## FeRhGa₂ (space group P4/mmm)
r²SCAN results
closest Fe–Ga contact distance: 2.58 Å
closest Rh–Ga contact distance: 2.59 Å